Computed values

Compound; Symmetry; System; measured; Functional; Remark; Calculated E_gap [eV]
Ti2TlN; R3m; -; -; HSE; -; 0.00
orthorhombic V2CSn; Ama2, no. 40; -; -; HSE; -; 0.00
MgAlSc8Cd2Zn4; P2/m; -; -; N12; -; 0.00
monoclinic TlSeS; P2_1/c, no. 14; at 3 GPa; -; HSE06+D3(BJ); -; 0.80
Rh5Cu2; Immm; on the lattice of Co5Cu2; -; HSEsol; -; 0.00
C14H10; P21; at 6 GPa; -; rVV10; doubtful: the cell isn't fully relaxed; 2.29
trigonal Sn4TeS7; P3m1, no. 156; -; -; evGW0@r2SCAN; -; 1.73
NbAu2; P6/mmm; +2% biaxial strain in the (0001) plane; -; rMS-RPBEl; -; 0.00
Ga6PAs5; R3; -; -; SCAN+rVV10; -; 0.86
hexagonal RbIn2TlSe4; P-6m2, no. 187; -; -; WC; -; 0.77
monoclinic NaGaCl3Br; Cm, no. 8; -; -; PBE0; -; 6.09
cubic FeIrCuZn; F-43m, no. 216; -; -; PBEsol+DMFT; -; 0.00
orthorhombic Ti4Mn3Ru; Pmmm, no. 47; -1.6% biaxial strain in the (001) plane; -; PBEsol+DMFT; -; 0.00
monoclinic Hg3PI3; Pm, no. 6; -; -; mBJ; -; 1.49
PdPtCu4Zn6; I4/mmm; -; -; HSE; -; 0.00
monoclinic HfZrSeO5; Pm, no. 6; -1.5% uniaxial strain along [010]; -; HSE06+D3; -; 1.78
orthorhombic MnFeCo6; Cmmm, no. 65; -; -; HSE; -; 0.00
monoclinic ZrSeS4; P2/m, no. 10; -; -; r2SCAN+D3(BJ); -; 1.06
Ca2RuBiO6; Fm-3m; -; -; HSE; -; 0.85
Cd2PbS3; I4/mmm; on the lattice of Cd2HgS3; -; HSE; -; 0.00
rhombohedral Ti4IrNi3; R-3m, no. 166; -; -; HSE; -; 0.00
triclinic C6H16Al2Cl4N2; P-1, no. 2; at 1.5 GPa; -; HSE06+D3(BJ); doubtful: the cell isn't fully relaxed; 7.04
hexagonal ScAl2Ga6; P6/mmm, no. 191; -; -; r2SCAN-L; -; 0.00
C6F6; P21/c; -; C6F6 (fluorographene): optical gap 3.8 eV (298 K, sheets dispersed in acetone, band-to-band emission peak, photoluminescence); rVV10; -; 3.00